We ran r2SCAN on the (10-11) surface of GaRh12Sb11Se12 (P3) and found that its r2SCAN molecular adsorption energy of H2 is -0.75 eV.
We ran DD-r2SCANH with spin-orbit coupling on cubic diindium trioxide and found that its DD-r²SCANH E_g(min. direct) − E_g(fundamental) is 0.00 eV.